DFT results

We ran LDA on InAlSb₂ (Pmc2₁) and found that its E_form is -0.1 eV atom⁻¹. When NbAsBr (P3m1) is calculated with PBE+D3(BJ), the E_form is -0.4 eV atom⁻¹. When CaCdSb (P-62m) is calculated with LDA, the E_form is -0.6 eV atom⁻¹. When InY₃Al₂N₆ (P3m1) is calculated with SevenNet-0 (machine-learned potential), the E_form is -1.1 eV atom⁻¹. When CuGeAl₂S₅ (P3m1) is calculated with LDA (remark: doubtful: it includes the strain energy of another functional's geometry), the E_form is -0.8 eV atom⁻¹. We ran PET-OMAD-S (machine-learned potential) on GaAlN₂ (P3m1) (ordered, space group P3m1, 33% unlike pairs) and found that its E_form is -1.0 eV atom⁻¹. When GeSc₄Te₇ (P-3m1) is calculated with LDA (remark: doubtful: it includes the strain energy of another functional's geometry), the E_form is -1.0 eV atom⁻¹. We ran PBE on PbSrSn2O6 (P4mm) and found that its E_form is -1.8 eV atom⁻¹.